Calculated properties

At the r2SCAN level, NiNbTa(110) (Fmmm) (film thickness 8.4 Å) shows a work function of 4.2 eV. At the HISS level, the (100) surface of NbRh2Zn (I4/mmm) (8.1 Å film) (remark: doubtful: it includes the strain energy of another functional's geometry) shows a surface energy of 2.6 J/m2.